Simulation summary

According to harmonic transition-state theory on RPBE//rev-vdW-DF2, CH3CH2CH2* dissociation to CH3CH2CH* + H* at the (211) surface of iridium has a log10 of the forward rate coefficient in s⁻¹ at 200 °C of 12.6, a log10 of the forward rate coefficient in s⁻¹ at 300 °C of 12.8, a log10 of the forward rate coefficient in s⁻¹ at 400 °C of 12.9 and a log10 of the reverse rate constant in s⁻¹ at 300 °C, per site at unit coverages of 7.6. At the harmonic transition-state theory on rev-vdW-DF2 level, O2(ads) → 2 O(ads) on Rh(111) covered with 3.0 CH2CHCH2 nm⁻² (slab area 1.01 × 10⁻¹⁴ cm² per cell) (remark: this method missed its lab check on clean surfaces' barriers) shows a log10 of the forward rate coefficient in s⁻¹ at 200 °C of 12.6, a log10 of the forward rate coefficient in s⁻¹ at 300 °C of 12.6, a log10 of the forward rate coefficient in s⁻¹ at 400 °C of 12.7 and a log10 of the reverse rate constant in s⁻¹ at 300 °C, per site at unit coverages of -9.6. At the harmonic transition-state theory on RPBE//rev-vdW-DF2 level, *CH3N → *CH2N + *H on the Hf/N-terminated HfN(100) facet (remark: the program warned about an electronic state) shows a log10 of the forward rate coefficient in s⁻¹ at 200 °C of 5.7, a log10 of the forward rate coefficient in s⁻¹ at 300 °C of 6.9, a log10 of the forward rate coefficient in s⁻¹ at 400 °C of 7.7 and a log10 of the reverse rate constant in s⁻¹ at 300 °C, per site at unit coverages of 6.5. According to harmonic transition-state theory on rev-vdW-DF2, the MoSi2(110) surface step CH2CHC(a) → CHCHC(a) + H(a) (tetragonal phase, Mo/Si-terminated) (remark: this method missed its lab check on barriers) has a log10 of the forward rate coefficient in s⁻¹ at 200 °C of 3.4, a log10 of the forward rate coefficient in s⁻¹ at 300 °C of 5.0, a log10 of the forward rate coefficient in s⁻¹ at 400 °C of 6.2 and a log10 of the reverse rate constant in s⁻¹ at 300 °C, per site at unit coverages of 4.5.